Computed values

Calculations on LaLuO<sub>3</sub> (No. 194) with DFT-PBEsol yield a Θ<sub>D</sub> (elastic) of 372.9 K.
Calculations on trigonal HfMoSe3Te (P3m1) with rev-vdW-DF2 yield a calculated bandgap of 0.00 eV.
With PET-OMat-S (machine-learned potential), we obtain for Hf<sub>3</sub>N (No. 182) a formation energy from the elements of -0.98 eV/atom.
With r²SCAN+rVV10, we obtain for MgIn<sub>3</sub>O (No. 221) an average DOS within approximately ±0.2 eV of the Fermi level of 0.427 states/eV per atom.
With DFT-r2SCAN, we obtain for MgAu<sub>3</sub> (No. 139) (with the lattice vectors of TiAu<sub>3</sub>) a phonon-limited in-plane resistivity ρ<sub>ab</sub> at 300 K of 5.960 μΩ cm, a c-axis ρ<sub>e</sub>-ph at 300 K of 5.260 μΩ cm, an electron-phonon coupling constant λ of 0.344 and an electron mean free path λ (300 K) of 16.18 nm.
With r²SCAN+D3(BJ), we obtain for SiSSe (Cmmm) a lowest optical-branch frequency at the BZ center (negative for an imaginary mode) of 39.11 1/cm.
Calculations on V<sub>2</sub>MnIr<sub>2</sub>Ru (No. 107) with HISS yield a calculated bandgap of 0.00 eV.
Calculations on V<sub>5</sub>RuSi<sub>2</sub> (No. 115) with PET-OMAD-S (machine-learned potential) yield an atomic volume of 12.5 A^3/atom.
With PET-OMat-S+D3(BJ) (machine-learned potential), we obtain for Ba<sub>2</sub>ZrPdO<sub>6</sub> (No. 225) an isotropic shear modulus μ (Hill approximation) of 89.70 GPa, a modulus of elasticity (Hill average) of 224.6 GPa, an elastic stiffness c11 of 289.8 GPa, an elastic stiffness c12 of 81.51 GPa, an elastic stiffness c44 of 81.17 GPa and a ν<sub>H</sub> of 0.252.
With DFT-r2SCAN, we obtain for YPd<sub>6</sub>Zn (No. 123) a phonon-limited in-plane resistivity ρ<sub>ab</sub> at 300 K of 27.48 μΩ cm, a c-axis ρ<sub>e</sub>-ph at 300 K of 25.69 μΩ cm, an electron-phonon coupling constant λ of 0.451 and an electron mean free path λ (300 K) of 6.380 nm.
With DFT-PBEsol, we obtain for ZrSc<sub>3</sub>Fe<sub>2</sub>Pd<sub>2</sub> (No. 107) a formation energy from the elements of -0.54 eV/atom.
Calculations on ordered Sc<sub>0.75</sub>Al<sub>0.25</sub>N (No. 139) with DFT (LDA) yield a calculated lowest direct band-gap energy E<sub>dir</sub> of 0.264 eV.
Calculations on TiAuIn2 (P4/mmm) (-2.4% uniaxial strain along [001]) with DFT-r2SCAN (remark: without LO-TO splitting) yield a top zone-centre optical mode of 230 1/cm.
Calculations on LaCuZn<sub>2</sub>Al (No. 44) with DFT-r2SCAN yield a theoretical density of 6.277 g/cm^3, an average distance from each atom to its closest neighbor of 2.640 Å, a unit-cell parameter a of 4.225 Å, a unit cell dimension b of 4.254 Å, a cell parameter along the c axis of 10.60 Å and an average Cu-site bond length (5 nearest neighbors) of 2.498 Å.
With DFT-HSE06, we obtain for Sr<sub>4</sub>SnSe<sub>5</sub> (No. 166) a formation energy from the elements of -1.87 eV/atom.
Calculations on MnScAlS<sub>2</sub>Se<sub>2</sub> (No. 1) with PET-OMat-S (machine-learned potential) yield a bulk modulus K of 30 GPa.
With DFT-r2SCAN, we obtain for ordered Ba<sub>0.5</sub>Ca<sub>0.5</sub>InAlTe<sub>4</sub> (No. 89) (-3% (001) biaxial strain, out-of-plane dimension fixed) an E<sub>strained</sub> − E<sub>unstrained</sub> of 12.21 meV per atom and an average in-plane normal stress (+ tensile, − compressive) of -1.956 GPa.
Calculations on Be<sub>3</sub>Zn<sub>3</sub>TeSe<sub>5</sub> (No. 8) with MACE-MPA-0 (machine-learned potential) yield a bulk modulus K of 63 GPa.
Calculations on Ga<sub>2</sub>SiSe (No. 122) (biaxial ε<sub>∥</sub> = +0.5%, (100) plane) with SevenNet-l3i5 (machine-learned potential) yield an E<sub>strained</sub> − E<sub>unstrained</sub> of 0.264 meV per atom and an average in-plane normal stress (+ tensile, − compressive) of 0.338 GPa.
Calculations on InAt<sub>3</sub> (No. 12) with rVV10 (remark: doubtful) yield a CBM effective mass of 0.08 m_e.
With PET-OMat-S (machine-learned potential), we obtain for Ta<sub>5</sub>Zr (No. 65) (with the lattice vectors of Ta<sub>5</sub>Nb) a lowest optical-branch frequency at the BZ center (negative for an imaginary mode) of 54.95 1/cm.
Calculations on Ti<sub>2</sub>W (No. 12) with DFT-HSE06 yield an atomic volume of 16.6 A^3/atom.
Calculations on Sr2AgZn (P4/mmm) with MACE-MPA-0 (machine-learned potential) yield a formation energy from the elements of -0.23 eV/atom.
Calculations on NaAgYInI<sub>6</sub> (No. 146) (biaxial ε<sub>∥</sub> = -1%, (0001) plane) with DFT-r2SCAN yield an E<sub>strained</sub> − E<sub>unstrained</sub> of 0.556 meV per atom and an average in-plane normal stress (+ tensile, − compressive) of -0.224 GPa.
With DFT-PBEsol, we obtain for Sb<sub>2</sub>Al<sub>3</sub>P<sub>5</sub> (No. 119) (at 3 GPa) an atomic volume of 22.2 A^3/atom.
Calculations on RbVCl<sub>6</sub> (No. 148) with DFT-r2SCAN yield a lowest optical-branch frequency at the BZ center (negative for an imaginary mode) of 47.04 1/cm.
Calculations on ordered SnS<sub>1.5</sub>Se<sub>0.5</sub> (No. 12) with PET-OMAD-S (machine-learned potential) (remark: doubtful: it includes the strain energy of another functional's geometry) yield a formation energy from the elements of -0.41 eV/atom.
Calculations on MgCuPdZn (No. 216) with DFT-PBEsol yield a bulk modulus K of 117 GPa.
With r²SCAN+D3(BJ)-ATM, we obtain for V<sub>4</sub>SiC<sub>2</sub>P (No. 187) an atomic volume of 11.0 A^3/atom.
With mBEEF, we obtain for LuRu<sub>3</sub>B (No. 221) an atomic volume of 14.1 A^3/atom.
With DFT-PBEsol, we obtain for BaK<sub>2</sub>SnS<sub>2</sub>Se<sub>2</sub> (No. 5) a formation energy from the elements of -1.15 eV/atom.
With r²SCAN+D3(BJ), we obtain for Ag2TeI6 (R-3) a CBM effective mass of 1.53 m_e.